First-principles data

Task: estimate the PET-OMAD-S (machine-learned potential) result for the (10-10) trigonal IrLa2 surface (P-3m1) (d_slab = 10.9 Å).
Answer: γ_surf 0.93 J/m²